Computed values

α-cristobalite SiO2(101) surface with 4.9 single silanol groups per nm², C atom (in C4H11N2, which has no bond to the surface; bonded to 2 N and C) of reacted N,N'-dimethylacetamidine (turned into C4H11N2 (with H from the slab, with no bond to the surface)), adsorbed at an areal density of 0.61/nm² by HSE06 ΔSCF on r2SCAN+rVV10 geometries (remark: its lab check passed, but had no case like this; other products may be lower; less sure, as electrons probably drifted into a level that the hole pulls down) => core-level C 1s binding energy (from the vacuum level of the adsorbate-free surface, calibrated to one measured line) 294.07 eV